Simulation summary

Calculations on rocksalt lead monotelluride (Fm-3m) with r²SCAN yield a theoretical band gap E<sub>g</sub> of 1.09 eV. When it is measured, the band gap is 0.3 eV (298 K).
With BEEF-vdW, we obtain for the (010) intermetallic Ca<sub>6</sub>AgGa<sub>5</sub> surface (Cmmm) (15.3 Å thick film) a theoretical band gap E<sub>g</sub> of 0.00 eV.
Calculations on the (10-10) surface of Ga3Al2SbN3As3 (P31m) (5.1 Å film) with HSEsol (remark: doubtful: the cells may differ in a second way, such as a distortion that only some of them made, so their differences needn't come from the stated change) yield a theoretical band gap E<sub>g</sub> of 0.84 eV.
With vdW-DF, we obtain for intermetallic RuPt<sub>5</sub>Pd<sub>4</sub> (P4/mmm) a theoretical band gap E<sub>g</sub> of 0.00 eV.
Calculations on the magnesium zinc hafnium oxide MgZnHfO<sub>4</sub> (Cm) with PBEsol yield a theoretical band gap E<sub>g</sub> of 3.14 eV.
With r2SCAN+SOC, we obtain for ordered Ba<sub>0.5</sub>Sr<sub>0.5</sub>Mg<sub>6</sub>Zn<sub>4</sub> (P-6m2) a theoretical band gap E<sub>g</sub> of 0.00 eV.
With r2SCAN+rVV10, we obtain for the (010) Y<sub>6</sub>SbTe<sub>3</sub>S<sub>2</sub> surface (C2/m) (6.2 Å thick film) a theoretical band gap E<sub>g</sub> of 0.00 eV.
Calculations on BaSr2RuSb2O6 (P3m1) with OFR2 yield a theoretical band gap E<sub>g</sub> of 0.00 eV.
With HSE06, we obtain for intermetallic RhGa<sub>4</sub> (P-42<sub>1</sub>c) a theoretical band gap E<sub>g</sub> of 0.00 eV.
With PBEsol, we obtain for the potassium rhodium selenide KRhSe<sub>2</sub> (C2/m) a theoretical band gap E<sub>g</sub> of 0.75 eV.
Calculations on the (11-20) VMoMnFeAl surface (R3m) (6.1 Å thick film) with HSE06 yield a theoretical band gap E<sub>g</sub> of 0.00 eV.
Calculations on V4C2PS (P-6m2) with LDA yield a theoretical band gap E<sub>g</sub> of 0.00 eV.
With GAM, we obtain for the (100) surface of Y2Co2Ga (Cmmm) (7.4 Å film) a theoretical band gap E<sub>g</sub> of 0.00 eV.
With HSE06+D3(BJ), we obtain for a 2D form of PtSSe (P-3m1) (1-layer slab) a theoretical band gap E<sub>g</sub> of 2.28 eV.
With rev-vdW-DF2, we obtain for Ca<sub>2</sub>SCl<sub>2</sub> (P-3m1) a theoretical band gap E<sub>g</sub> of 3.60 eV.
Calculations on the (100) surface of SrCa5Zn6 (Cmmm) (7.8 Å film) with HSE12 yield a theoretical band gap E<sub>g</sub> of 0.00 eV.